DFT results

- rhombohedral Ca16Bi12Sc15TaS20 in R3m: r2SCAN+rVV10 (remark: the magnetic order is undecided) site magnetic moment (max.) 1.17 Bohr magnetons, net magnetization 0.02 T, abs(P(EF)) 15 %
- rhombohedral KAcS2 in R-3m, carriers: electrons: HSE06 with spin-orbit coupling where it matters, over all directions effective mass of electrons 0.60 m0
- HgZn3S4 in I-42m: r2SCAN+rVV10 magnetic moment 0.00 μB/atom
- orthorhombic Ti6S7 in Pmm2: r2SCAN+rVV10 magnetic moment 0.00 μB/atom
- Ca6NiGe5 in P21/m: GGA-PBEsol bulk modulus 48 GPa
- rhombohedral Ta3Al2C2 in R-3m: r²SCAN mean atomic volume 14.0 A^3/atom
- tetragonal BaLaCuO2(BO3) in P4bm, (100) surface, on: cation: r²SCAN (remark: with the H2O split) H2O adsorption energy at a metal or metalloid cation site -2.03 eV, adsorption energy difference (CO minus H2O) at a metal or metalloid cation site 1.41 eV
- hexagonal AgZnSiO2(BO3) in P65: HSE calculated smallest direct band-gap energy Eg,dir 3.63 eV